Calculated properties

At the HSE06 level, MgZn2F6 (P-31m) shows a calculated least direct gap of 7.46 eV and a calculated band gap with spin-orbit coupling of 7.07 eV.
At the HSE06 level, Li2CeTmSe4 (P2/m) (remark: 4f levels left out) shows a calculated least direct gap of 2.41 eV.
According to GW (G₀W₀@r²SCAN), Sr4PdO6 (R-3c) has a calculated least direct gap of 3.71 eV, a quasiparticle weight at valence top of 0.74, a quasiparticle weight at conduction bottom of 0.76, a calculated band gap with spin-orbit coupling of 3.71 eV and a calculated least direct gap with spin-orbit coupling of 3.71 eV.
According to HSE06, SbF5 (C2/c) has a calculated least direct gap of 6.44 eV, a calculated band gap with spin-orbit coupling of 6.31 eV and a calculated least direct gap with spin-orbit coupling of 6.45 eV.
According to HSE06, Li3NpSe4 (P2/c) has a calculated least direct gap of 0.92 eV.
According to HSE06, RbZnPS4 (P2_1/m) has a calculated least direct gap of 3.32 eV and a calculated band gap with spin-orbit coupling of 3.21 eV.
At the HSE06 level, Si2O3(OH)2 (C2) shows a calculated least direct gap of 7.69 eV and a calculated band gap with spin-orbit coupling of 7.58 eV.
According to HSE06, LaIrH6 (R-3m) has a calculated least direct gap of 3.31 eV, a calculated band gap with spin-orbit coupling of 3.14 eV and a calculated least direct gap with spin-orbit coupling of 3.14 eV.
At the HSE06 level, Ba3Zn5In2O11 (F-43m) shows a calculated least direct gap of 3.40 eV and a calculated band gap with spin-orbit coupling of 3.39 eV.
According to HSE06, ameghinite (NaB3O3(OH)4) has a calculated least direct gap of 7.42 eV and a calculated band gap with spin-orbit coupling of 7.39 eV.
At the HSE06 level, Tl2SeBr6 (I4/m) shows a calculated least direct gap of 2.62 eV, a calculated band gap with spin-orbit coupling of 2.26 eV and a calculated least direct gap with spin-orbit coupling of 2.52 eV.
At the HSE06 level, Rb2Ga3 (I4/mmm) shows a calculated least direct gap of 0.61 eV and a calculated band gap with spin-orbit coupling of 0.50 eV.